Task: estimate the r²SCAN+rVV10 result for BLiS$_{4}$Si (I-4, tetragonal).
Answer: energy of formation -0.85 eV per atom

Task: estimate the r2SCAN result for V3PtN (Pm-3m).
Answer: energy of formation -0.93 eV per atom

Q: What does r²SCAN+U give for the niobium vanadium oxide Nb$_{3}$V$_{5}$O$_{20}$ (P1, triclinic)?
A: The energy of formation is -2.56 eV per atom.

Q: What does r2SCAN give for CoZn$_{2}$Sn intermetallic (P4$_{2}$/mnm, tetragonal)?
A: The energy of formation is 0.09 eV per atom.

Q: What does r²SCAN+U give for F$_{2}$Mg$_{5}$O$_{10}$V$_{6}$ (P4/mmm, tetragonal)?
A: The energy of formation is -2.61 eV per atom.

Task: estimate the r2SCAN result for LiBaIrF6 (P21/c).
Answer: energy of formation -2.83 eV per atom

Q: What does r2SCAN give for pyrochlore silver antimonate?
A: The energy of formation is -1.15 eV per atom.

Task: estimate the r2SCAN result for the yttrium gallium selenide Y$_{4}$GaSe$_{3}$ (I4/mmm, tetragonal).
Answer: energy of formation -1.77 eV per atom